PBEsol+DMFT predicts that CrPt2Ni (I-4m2) has a largest local d moment surviving at long times in the paramagnet of 2.460 μ_B and a max. instantaneous d moment of 3.055 μ_B. PBEsol+DMFT predicts that the (110) surface of Sc4Ru3Si (P4/mmm) (4.6 Å film) has a largest local d moment surviving at long times in the paramagnet of 0.220 μ_B, a max. instantaneous d moment of 1.470 μ_B and a QP mass enhancement of 1.126. PBEsol+DMFT gives ScCu2O4 (C2/c) (remark: doubtful: the cells may differ in a second way, such as a distortion that only some of them made, so their differences needn't come from the stated change) a largest local d moment surviving at long times in the paramagnet of 0.336 μ_B and a max. instantaneous d moment of 0.862 μ_B. PBEsol+DMFT gives the (100) surface of PdNiP (P4/nmm) (film thickness 7.1 Å) a largest local d moment surviving at long times in the paramagnet of 0.056 μ_B, a max. instantaneous d moment of 1.002 μ_B and a QP mass enhancement of 1.162. PBEsol+DMFT predicts that a Nb_W center in ZrW4O12 (I4/mmm) (substituted fraction x = 1/8) has a largest local d moment surviving at long times in the paramagnet of 0.040 μ_B and a max. instantaneous d moment of 1.393 μ_B. PBEsol+DMFT gives ScTiGe (P4/nmm) a largest local d moment surviving at long times in the paramagnet of 0.298 μ_B, a max. instantaneous d moment of 1.663 μ_B and a QP mass enhancement of 1.214. PBEsol+DMFT predicts that Sr2RuAgO6 (R3) has a largest local d moment surviving at long times in the paramagnet of 0.947 μ_B and a max. instantaneous d moment of 1.904 μ_B. PBEsol+DMFT gives a (001)-oriented film of YMnGe (~14 Å thick, indexed on the ordered crystal's axes, outermost Y replaced by Ga) a largest local d moment surviving at long times in the paramagnet of 2.528 μ_B and a max. instantaneous d moment of 2.978 μ_B. PBEsol+DMFT predicts that Sn2TiSe6 (P-31m) has a largest local d moment surviving at long times in the paramagnet of 0.093 μ_B, a max. instantaneous d moment of 1.427 μ_B and a QP mass enhancement of 1.063. PBEsol+DMFT gives a V_O⁰ center in perovskite SrFeO3 (periodic cell with 35 atoms) a largest local d moment surviving at long times in the paramagnet of 4.162 μ_B and a max. instantaneous d moment of 4.263 μ_B. PBEsol+DMFT predicts that a Ga_S center (site 2 of 3) in V5S8 (C2/m) (substituted fraction x = 1/16) has a largest local d moment surviving at long times in the paramagnet of 2.471 μ_B and a max. instantaneous d moment of 2.772 μ_B. PBEsol+DMFT predicts that the (101) surface of MgSc3Fe2 (P4/mmm) (film thickness 11.9 Å) has a largest local d moment surviving at long times in the paramagnet of 2.418 μ_B and a max. instantaneous d moment of 2.636 μ_B.